Crystal; Space group; System; Method; Phonon-limited resistivity at 300 K [μΩ cm]
tetragonal intermetallic YPt2Ag; I4/mmm, tetragonal; -; DFT-PBEsol; 9.1
tetragonal intermetallic TaAg2In; P4mm, tetragonal; on the lattice of ZrAg2In; DFT-r2SCAN; 33.4